1. Zn2Al3InO8 (R-3m): r²SCAN+D4 hole conductivity effective mass (directional harmonic mean) 1.767 m_0, frequency of the highest optical mode at Γ in the computed cell 722.9 cm⁻¹, ΔH_mix relative to ZnAl2O4 (Fd-3m) and ZnIn2O4 (Fd-3m) 51.88 meV/atom
2. Ge2O3 (R-3): LDA hole conductivity effective mass (directional harmonic mean) 0.709 m_0, frequency of the highest optical mode at Γ in the computed cell 694.8 cm⁻¹